Computed values

- C₇H₅N₄Tl (C2/c, No. 15): r2SCAN+rVV10 gap slope with pressure -160 meV/GPa, calculated gap slope with log volume 2.66 eV, calculated least direct gap slope with log volume 1.79 eV, hydrostatic bulk modulus 16.7 GPa
- Cl₂F₂KV (Cmmm, No. 65): r2SCAN+U formation energy -2.5 eV/atom
- Cs₂FeO₄Tl (I-4, No. 82): r2SCAN + spin-orbit coupling magnetic anisotropy constant -0.11 MJ/m³, magnetic anisotropy energy -0.12 meV per magnetic atom
- FeScIrO6 (P-31c): r2SCAN+U elastic constant (C11) 326 GPa, elastic constant (C12) 137 GPa, elastic constant (C13) 125 GPa, elastic constant (C33) 223 GPa, elastic constant (C44) 96.8 GPa, elastic constant (C15) -22.5 GPa
- NaInW₂O₈ (sodium indium double tungstate) (P2/c, No. 13): r²SCAN electron mass (along b) 3.4 m_e, electron mass (along c) 4.9 m_e
- AlPt₂Sr₂ (C2/c, No. 15): r²SCAN calculated band gap with spin-orbit coupling 0.00 eV
- Bi₈Te₃ (R-3m, No. 166): r2SCAN+rVV10 states at the Fermi level 0.055 per eV per atom
- CCa₂Ge₂Ru₂ (C2/m, No. 12): r²SCAN elastic constant (C44) 62.7 GPa, elastic constant (C55) 47.0 GPa, elastic constant (C66) 49.3 GPa, elastic constant (C15) 11.8 GPa, elastic constant (C25) 9.9 GPa, elastic constant (C35) -14.5 GPa
- Ir₄YZr (F-43m, No. 216): r²SCAN bulk modulus 238 GPa
- AgInZr (P6₃/mmc, No. 194): r²SCAN field gradient Vzz (In) 12.3 ×10²¹ V/m², field gradient's asymmetry (In) 0.00, quadrupole coupling size (In) 230 MHz, highest NQR line (In) 38.3 MHz
- O₃₀Ti₇W₆ (P1, No. 1): r2SCAN+U elastic constant (C24) -8.1 GPa, elastic constant (C25) 3.9 GPa, elastic constant (C26) 0.0 GPa, elastic constant (C34) -0.8 GPa, elastic constant (C35) -1.2 GPa, elastic constant (C36) -1.4 GPa
- Li₅PaSe₅ (C2/m, No. 12): r²SCAN hole mass (along b) 0.66 m_e, hole mass (at 26° from the normal to the ab plane) 0.74 m_e, hole mass (along [10−1]) 3.0 m_e
- CrMgO₁₂P₃Ti (R3c, No. 161): r2SCAN+U elastic constant (C11) 258 GPa, elastic constant (C12) 115 GPa, elastic constant (C13) 84.9 GPa, elastic constant (C33) 206 GPa, elastic constant (C44) 68.1 GPa, elastic constant (C14) -2.2 GPa
- Br₂Cl₄CoK₂ (C2/m, No. 12): r2SCAN+U+rVV10 states at the Fermi level per eV per atom of its element (Co 3d) 0.17, states at the Fermi level per eV per atom of its element (Br 4p) 0.67, states at the Fermi level per eV per atom of its element (Cl 3p) 0.26
- AlGa₄Mg₂Sr (R-3m, No. 166): r²SCAN states at the Fermi level 0.41 per eV per atom
- Ac₂O₆Rb₃Y (C2/m, No. 12): r²SCAN distance to the next valence band 0.00 eV